## Ru solute atom in the Σ9 (114)/[1-10] symmetric tilt GB of face-centred cubic Cu, substituted for the most compressed Cu atom, one solute atom per 1.08 nm² of grain boundary
DFT-r2SCAN results
remark: this method missed its lab check
energy of the segregated solute minus that of the solute on a substitutional site in bulk Cu: 0.10 eV